r2SCAN+rVV10 predicts that the band of the rock of CH2 bonded to C and O (mixed with the O-C stretch of CH2 bonded to C and O; the 2nd highest in wavenumber of 3 such; one mode per cell) at the reacting site after the step O-HfCl3* + glycol → O-HfCl2(OCH2CH2OH)* + HCl (earlier: HfCl4 binds at O-H and loses Cl as HCl) on hydroxylated (101) face of α-cristobalite SiO₂ with 4.9 OH nm⁻² present as single silanols (computational cell 1.6 nm² in area) (remark: such values missed their lab check in r2SCAN+rVV10; the product may have lower forms) has a harmonic normal-mode frequency of 875 1/cm and a ν̃_harm with H replaced by ²H of 734 1/cm.